Computed values

According to CCSD(T)//ωB97X-D3(BJ), gaseous Ni(MeCp)H (name: hydrido(methylcyclopentadienyl)nickel) (remark: not checked against measurements; spin-contaminated) has an adiabatic ionization energy of 7.53 eV.

At the ωB97X-D3(BJ) level, the transition state for the gas-phase protolysis reaction NiCl$_{2}$ + HI → NiClI + HCl (S = 1 pathway) shows a length of the breaking Ni–Cl bond of 2.24 angstrom, a Mayer bond order (MBO) of the Ni–Cl bond being broken of 0.69, a length of the breaking H–I bond of 1.83 angstrom, a Mayer bond order (MBO) of the H–I bond being broken of 0.55, a distance between the Ni and I atoms of the bond being made of 2.59 angstrom and a Ni–I Mayer bond order (forming bond) of 0.67.

According to HSE06 ΔSCF on r2SCAN geometries, Hf on Y's site next to a vacancy of O in cubic Y2O3 (space group Ia-3) (charge -1, on the Y site with 6 O at 2.25 to 2.33 Å, atom: Y with 5 O at 2.26 to 2.33 Å, 2.3 Å from the defect) (remark: such values missed their lab check, which had only other elements; less sure, as charge may have moved towards the hole) has an yttrium 3d core-electron binding energy minus its value at the same site in the defect-free lattice of -1.00 eV and an Y 3d XPS chemical shift vs. the mean of all yttrium sites in the defect-free crystal of -0.92 eV.

At the G0W0@ωB97X-D3(BJ)//ωB97X-D3(BJ) level, gaseous IrCl(OH) (name: chloro(hydroxo)iridium) (remark: not checked against measurements) shows a binding energy of occupied level 1, counted from the highest, with levels of like energy grouped of 9.5 eV, a binding energy of occupied level 2, counted from the highest, with levels of like energy grouped of 10.1 eV, a binding energy of occupied level 3, counted from the highest, with levels of like energy grouped of 10.3 eV, a binding energy of occupied level 4, counted from the highest, with levels of like energy grouped of 10.4 eV, a binding energy of occupied level 5, counted from the highest, with levels of like energy grouped of 10.7 eV and a binding energy of occupied level 6, counted from the highest, with levels of like energy grouped of 11.7 eV.

According to DFT-r2SCAN, polar Pca2₁ HfO$_{2}$ containing In on 6.25% of cation sites together with compensating O-site vacancies on 1.56% of O sites (ε$_{xx}$ = ε$_{yy}$ = +2% referred to the polar phase's (111) plane, this phase's own lowest-energy orientation, one SQS realization, Hf$_{30}$In$_{2}$O$_{63}$) (remark: not checked against measurements) has a film energy relative to the polar orthorhombic phase (Pca2_1) film of 0.0 meV per formula unit.

According to LAK on r2SCAN geometries, a Ga atom (bonded to 4 O; 3.34 Å from the defect) at interstitial H (charge -1; as H on metal; nearest metals Ga at 1.7 Å, Ga at 1.9 Å, Ga at 2.8 Å, Ga at 3.2 Å and Ga at 3.3 Å) in glassy Ga$_{2}$O$_{3}$ (remark: such values missed their lab check; a learned potential made the glass; usually not the lowest form at this charge) has a ⁷¹Ga quadrupolar coupling constant C_Q of -20.4 MHz.

At the r2SCAN ΔSCF on r2SCAN+rVV10 geometries level, a surface N atom (bonded to 2 H and Hf, and to F of the adsorbate; 1.1 Å above the adsorbate-free surface's top heavy atom) beside reacted F2 (split into F (on N) and F (on Hf)) on aminated monoclinic HfO2(001), with 3.8 bridging NH2 and 3.8 bridging OH per nm² (coverage 0.95 per nm²) (remark: its lab check passed, but had no case like this; the surface is metastable, as it has a lower form; other products may be lower; less sure, as electrons probably drifted into a level that the hole pulls down) shows a N 1s binding energy (referenced to the vacuum level of the adsorbate-free surface, calibrated to one measured line) of 406.88 eV.

According to rev-vdW-DF2, Co(CO)4 adsorbed on Si-terminated CoSi2(111) precovered with 5.4 Co per nm² (1.12 nm² cell) (remark: an adsorbed state may be short-lived; it may split as it lands) has an adsorbate net charge from Bader charge analysis of -0.73 e, a change in work function due to adsorption of 0.65 eV and a largest harmonic frequency of the adsorbed species of 2037 1/cm.

According to PBE0-D3(BJ)//ωB97X-D3(BJ), the gas-phase reaction WOCl$_{4}$(C4H8O) → WOCl$_{4}$ + C4H8O (thf: tetrahydrofuran) (remark: not checked against measurements) has a bond dissociation energy at 0 K of 0.83 eV.

At the DFT-r2SCAN level, a Zn atom (bonded to 5 O; 3.23 Å from the defect) at interstitial H (charge -1; as a hydroxyl; nearest metals Zn at 2.3 Å, Zn at 2.4 Å, Zn at 2.6 Å, Ga at 2.6 Å and Zn at 2.6 Å) in amorphous Ga-Zn oxide (Ga:Zn = 1:5) (remark: such values missed their lab check; a learned potential made the glass; metals trap two of the electrons, and in HSE06 such forms are almost never as stable as charge +1; includes a lasting rearrangement of the glass) shows a ⁶⁷Zn C_Q of -9.9 MHz and a quadrupolar asymmetry of 0.78.

At the RPBE on r2SCAN+rVV10 geometries level, a shorted metal-ferroelectric-metal structure of Pca2_1 Hf$_{0.5}$Zr$_{0.5}$O$_{2}$(111) with Ru(0001) as top and bottom electrodes (6 cation planes thick, ordered alloy, hcp Ru strained to fit the film, abrupt single-domain model, polarization counted from cubic fluorite, with Ge in place of all the outermost cations at its top interface) (remark: not checked against measurements; such voltages were far off in lab checks, mostly with the wrong sign) shows a built-in potential at zero displacement field (top minus bottom electron barrier) of 0.41 V.

According to HISS, the point defect N$_{\mathrm{O}}$ in theta-Al$_{2}$O$_{3}$ (space group #12) (O site type: 3 × Al at mean 1.79 Å, spin polarization 1 μB at q = 0 and 0 μB at q = -1, metastable minimum used for q = -1) (remark: this method missed its lab check) has a charge-state transition level (0/-) referenced to the VBM of 4.03 eV and a charge-state transition level (0/-) under the CBM of 3.80 eV.

At the LAK on r2SCAN geometries level, an O atom (bonded to 2 In and 1 Ga; to 2 In, 1 Ga and 1 Zn without the defect; 3.17 Å from the defect) at an O vacancy with one H 4.1 Å away (charge +1; as H on metal; the missing O was bonded to 2 Ga and 1 Zn; the metals nearest to the vacant site are Zn at 2.0 Å, Ga at 2.5 Å, Ga at 3.3 Å, In at 3.6 Å and In at 3.7 Å) in low-density a-InGaZnO$_{4}$ (ρ = 4.75 g/cm³) (remark: such values missed their lab check; a learned potential made the glass; includes a lasting rearrangement of the glass) shows a ¹⁷O quadrupolar coupling constant C_Q of 3.92 MHz.

According to DFT-r2SCAN, tellurium-doped diamond (Fd-3m, 0.781% of C sites substituted, 1.4×10²¹ cm⁻³) (neutral dopants in a periodic supercell, lattice constants fixed at the undoped r2SCAN values, 3m site symmetry) (remark: another form is close in energy, and other methods may prefer it) has an average linear lattice strain if the cell were allowed to relax of 0.899 % and a linear lattice strain per unit dopant concentration of 6.49 Å^3.

According to HSE06 ΔSCF on r2SCAN geometries, an In atom (neighbours O at 2.08, 2.12, 2.18, 2.23 and 2.62 Å; H at 1.84 Å; nearest metal In at 2.96 Å; 1.84 Å from the defect) at an O vacancy holding one H (charge +1; as H on metal; the missing O was bonded to 3 In; nearest metals In at 2.1 Å, In at 2.2 Å, In at 2.9 Å, In at 3.7 Å and In at 3.7 Å) in amorphous In-Ga-Zn-O (In:Ga:Zn = 4:1:1) (remark: not checked against measurements; a learned potential made the glass; without the cell's charged background, about 0.2 eV higher per unit of positive charge) has an In 3d core-level binding energy shift relative to the In average in the defect-free film of 0.05 eV.

At the r2SCAN molecular dynamics level, one impact of a neutral 50 eV Ar atom on H-terminated Si(111) with 5.2 H per nm² replaced by F (θ = 0°, impact point 0.1 Å from the uppermost Si atom, impact parameter 0.10 Å to an H at +1.5 Å and 0.10 Å to an Si at 0 Å relative to the top, T$_{s}$ = 0 K, depth positive below the highest host atom, negative above) (remark: one trajectory, not a mean) shows a potential energy change ΔV at 386 fs along the trajectory of 12.98 eV.

According to r2SCAN on HSE06 geometries, the point defect Bi$_{\mathrm{Sn}}$ in cassiterite (O$_{2}$Sn) (charge 0, spin 1/2, about D2h symmetry) has a total bismuth spin population of 0.20 electrons, a total oxygen spin population of 0.74 electrons and a total tin spin population of 0.06 electrons.

According to DFT-r2SCAN, a free-standing (110) nanofilm (thickness 1.13 nm) of tetragonal MoSi$_{2}$ (space group #139) (5 layers of atoms, upper face decorated with ordered chlorine adatoms at an areal density of 5.6 nm⁻²) has a relaxed interlayer distance between layers 1 and 2 from the top of 2.237 angstrom, a relaxed interlayer distance between layers 2 and 3 from the top of 2.274 angstrom and a relaxed interlayer distance between layers 3 and 4 from the top of 2.270 angstrom.

According to r2SCAN molecular dynamics, the recoil ejection of Al(NH2) from the surface of AlN(0001) fully capped at the top Al atoms by NH$_{2}$ (three in four) and NH$_{3}$ (one in four) (13.92 eV kick of the Al(NH$_{2}$) group as a whole away from the surface along its normal, attached through 3 Al-N bonds, Al 2.42 Å below the topmost atom, 1.00 nm² cell at 0 K, one trajectory, fragment = kicked atoms with any co-departing ligands, minus dropped ones) (remark: may be off, as the trajectory didn't conserve energy well) has an upward displacement of the departing fragment at t = 104.88 fs of 3.52 angstrom, an upward displacement of the departing fragment at t = 158.88 fs of 4.00 angstrom, an upward displacement of the departing fragment at t = 205.38 fs of 4.50 angstrom, an upward displacement of the departing fragment at t = 238.38 fs of 5.00 angstrom, an upward displacement of the departing fragment at t = 278.69 fs of 5.51 angstrom and an upward displacement of the departing fragment at t = 327.78 fs of 6.02 angstrom.

At the DFT-r2SCAN level, cleavage fracture on (010) planes in orthorhombic IrSi (space group #62) (MnP-type cell with c > a > b, cleaved at a 1.63 Å layer spacing, leaving Ir and Si atoms topmost on each of the two surfaces) (remark: r2SCAN probably overstates the clean faces' magnetism) shows a normal traction T$_{n}$ at rigid opening δ = 1.05 Å of 26.4 GPa, a normal traction T$_{n}$ at rigid opening δ = 1.4 Å of 19.6 GPa, a normal traction T$_{n}$ at rigid opening δ = 1.9 Å of 10.2 GPa, a normal traction T$_{n}$ at rigid opening δ = 2.6 Å of 2.86 GPa and a normal traction T$_{n}$ at rigid opening δ = 3.6 Å of 0.58 GPa.

At the rev-vdW-DF2 level, Fe$_{3}$(CO)$_{9}$Te$_{2}$ in solid form (molecular solid, P$\bar{1}$, 2 f.u. per primitive cell) shows a closest intermolecular Fe···O contact of 3.76 angstrom.

At the ωB97M-V//ωB97X-D3(BJ) level, the reactant complex of the gas-phase abstraction Rh(EtCp)(CO)2 + H → Rh(cyclo[C(CHCH3)CHCHCHCH])(CO)2 + H2 (doublet) (remark: not checked against measurements) shows a ΔH_298 with respect to the isolated reactants of -107.5 kJ mol⁻¹.

At the r2SCAN+rVV10 level, rock-salt AlN co-doped with 4.17 at.% Mg and 4.17 at.% Ge (cation basis) (no applied stress, one SQS realization with cell contents Al$_{44}$Mg$_{2}$Ge$_{2}$N$_{48}$) shows a Bader charge of Al (average) of 2.54 e, a Bader charge of Ge (average) of 2.20 e, a Bader charge of Mg (average) of 1.71 e and a Bader charge of N (average) of -2.50 e.

At the LAK on r2SCAN geometries level, an In atom (bonded to 5 O at 2.03 to 2.48 Å) in amorphous In-Ga-Zn oxide (In:Ga:Zn = 3:1:1) (defect-free, quenched sample 5) (remark: such values missed their lab check, which had only other elements; a learned potential made the glass) shows a quadrupole coupling constant C_Q of ¹¹⁵In of 270 MHz.

At the DFT-r2SCAN level, a free-standing (010) nanofilm (thickness 0.2 nm) of orthorhombic Ru$_{2}$Si (space group #62) (1-atomic-layer slab) (remark: this method missed its lab check on elements' work functions; magnetic here, unlike the bulk, perhaps spuriously) shows a WF of 4.70 eV.

At the r2SCAN+rVV10 on rev-vdW-DF2 geometries level, an ordered monolayer of the amine C6H7N (R-NH2 → RNH2*, R = phenyl) on theta-TaN(0001) terminated by Ta (remark: this kind of calculation missed its lab check; at one density or more, a ring has leant over, and binds through its carbons) shows a grafting density σ with minimum energy per molecule (σ = 3.36, 3.84 or 4.48) of 3.36 molecules/nm².

At the DFT-r2SCAN level, an O atom (bonded to 4 Zn; 3.62 Å from the defect) at interstitial H (charge -1; as a hydroxyl; nearest metals Zn at 2.1 Å, Zn at 2.3 Å, Zn at 2.4 Å, In at 2.5 Å and In at 2.7 Å) in amorphous In-Ga-Zn oxide (In:Ga:Zn = 2:1:3) (remark: not checked against measurements; a learned potential made the glass; the structure isn't a minimum in HSE06; metals trap two of the electrons, and in HSE06 such forms are almost never as stable as charge +1; includes a lasting rearrangement of the glass; without the cell's charged background, about 0.2 eV higher per unit of positive charge; with the core hole its sign may differ) shows an O 1s binding energy shift in the initial-state approximation, relative to the O mean in the pristine film of 0.09 eV and an O 1s BE shift (initial state only, same atom, defective minus pristine) of 0.35 eV.

According to HSE06 on r2SCAN+rVV10 geometries, orthorhombic antipolar HfO$_{2}$ (space group No. 61, Pbca) containing calcium on 6.25% and niobium on 12.5% of its cation sites (no applied stress, one SQS realization with cell contents Hf$_{26}$Nb$_{4}$Ca$_{2}$O$_{64}$) (remark: not checked against measurements) has a calculated band gap (counting any defect levels) of 4.06 eV.

At the PBEsol on rescaled r2SCAN geometries level, the V_Si–C complex in tetragonal Si$_{2}$W (space group #139) (C with 1 Si and 4 W neighbors) (remark: not checked against measurements) shows a binding energy of interstitial carbon to the vacancy excluding ZPE (positive for attraction) of 2.90 eV and a zero-point-corrected vacancy binding energy E$_{bind}$ of interstitial C (ZPE from r2SCAN, positive when binding is favorable) of 2.96 eV.

At the r2SCAN-D4//ωB97X-D3(BJ) level, the initial complex formed between Al(C$_{2}$H$_{5}$)$_{2}$(NH$_{2}$) and NH$_{3}$ in the gas phase before protolytic cleavage to Al(C$_{2}$H$_{5}$)(NH$_{2}$)$_{2}$ and C$_{2}$H$_{6}$ (in the singlet electronic state) (remark: not checked against measurements) shows a ΔH_298 with respect to the isolated reactants of -85.4 kJ mol⁻¹.

According to optB88-vdW//rev-vdW-DF2, Al(N(CH3)2)2(EtCp) adsorbed on Al-terminated NiAl(100) (remark: the same calculation in rev-vdW-DF2 missed its lab check on binding energies; an adsorbate's ring lies on the surface, and has nearly left its metal; some starts fell apart, so it may be short-lived) has a harmonic free energy of adsorption at 10 Pa and 200 °C of -2.56 eV, a harmonic free energy of adsorption at 10 Pa and 300 °C of -2.17 eV and a harmonic free energy of adsorption at 10 Pa and 400 °C of -1.79 eV.

At the PBEsol (partly with r2SCAN force constants) + T-matrix and Boltzmann transport level, the point defect Ir$_{\mathrm{Ga}}$ in AsGa (neutral point defects, number density 1·10²⁰ cm⁻³) (remark: the same calculation in r2SCAN missed its lab check; rough, as its electronic state depends on the k-points; the force constants are rough; sensitive to a small gap between the defect's levels) shows a k$_{L}$ (T = 200 K) of 17.5 W/(m·K), a k$_{L}$ (T = 400 K) of 11.1 W/(m·K) and a k$_{L}$ (T = 600 K) of 8.17 W/(m·K).